DFT results

Crystal & Space group & System & Method & Remark & Result \\
\hline
rock-salt HfN & Fm-3m & (001) surface, 13.5 Å film & GGA-PBEsol & - & density of states within about 0.2 eV of the Fermi energy 0.272 states/eV per atom \\
FeCuCl$_4$ & C2/m & isolated sheet, N = 2 layers & DFT-LDA & - & density of states within about 0.2 eV of the Fermi energy 0.566 states/eV per atom; spin polarization near the Fermi level -75.36 %; maximum local spin moment 3.566 Bohr magnetons \\
EuGe2-type calcium disilicide(11$\bar{2}$0) slab & - & thickness t = 11.6 Å & DFT-LDA & - & density of states within about 0.2 eV of the Fermi energy 0.260 states/eV per atom \\
WSi2 & - & (001) film, about 12 Å thick, with As for the outermost Si & r²SCAN & - & density of states within about 0.2 eV of the Fermi energy 0.640 states/eV per atom \\
rocksalt titanium nitride(1 1 0) slab & - & thickness t = 8.9 Å & GGA-PBEsol & - & density of states within about 0.2 eV of the Fermi energy 0.377 states/eV per atom \\
AgAl & P-3m1 & (10-10) surface, 7.7 Å film & r²SCAN & doubtful & density of states within about 0.2 eV of the Fermi energy 0.290 states/eV per atom \\
W$_2$TiCN$_2$(11$\bar{2}$0) slab & P$\bar{6}$m2 & thickness t = 7.2 Å & r²SCAN & - & density of states within about 0.2 eV of the Fermi energy 0.521 states/eV per atom \\
Nb2AsP & Imm2 & (010) surface, 6.8 Å film & optB88-vdW & - & density of states within about 0.2 eV of the Fermi energy 0.646 states/eV per atom \\
MnCrSe$_2$ & P$\bar{3}$m1 & - & GGA-PBE & not the ground state & density of states within about 0.2 eV of the Fermi energy 0.527 states/eV per atom; average Fermi velocity 3.454 10⁵ m/s; spin polarization near the Fermi level 6.66 %; maximum local spin moment 3.878 Bohr magnetons \\
TiLiO$_2$ & - & (001)-oriented film, ≈8 Å thick, Ti → In substitution at the outermost Ti sites & r²SCAN & - & density of states within about 0.2 eV of the Fermi energy 0.219 states/eV per atom \\
FeB-type manganese monoboride & - & - & DFT-LDA & - & density of states within about 0.2 eV of the Fermi energy 0.796 states/eV per atom; spin polarization near the Fermi level 28.77 %; maximum local spin moment 1.625 Bohr magnetons \\
SnCuAg$_2$(1 0 0) slab & Pmn2$_1$ & thickness t = 4.6 Å & GGA-PBEsol & - & density of states within about 0.2 eV of the Fermi energy 0.493 states/eV per atom \\